Simulation summary

transition-state theory on RPBE with r²SCAN+rVV10's prefactor gives a single Co adatom on Cu(111) with Ti in a quarter of its top layer (remark: not checked against measurements; the search for paths was incomplete; the adatom is metastable, as it's lower once it enters or rearranges the surface; the program warned about an electronic state; functionals disagree on its spin; the added element's arrangement is assumed; the prefactor is assumed, and may be tenfold off) an exchange rate per path with a surface atom at 25 °C of 10 s⁻¹, an exchange rate per path with a surface atom at 100 °C of 2000 s⁻¹, an exchange rate per path with a surface atom at 250 °C of 770000 s⁻¹ and an exchange rate per path with a surface atom at 400 °C of 2.1e+07 s⁻¹.